Computed values

Q: What does PBEsol give for Zn4Se2STe (Pm)?
A: The CBM effective mass is 0.10 m_0.